Computed values

At the rev-vdW-DF2 level, B in place of one Cu atom 1.8 Å below the Cu(100) surface (remark: this method missed its lab check on pure metals) shows a substitution energy of B for Cu (B referenced to gas-phase BH3 minus 3/2 H2, Cu to solid Cu) of 0.49 eV and an impurity segregation energy, E(this site) − E(same site type 5.4 Å deep) of -0.24 eV.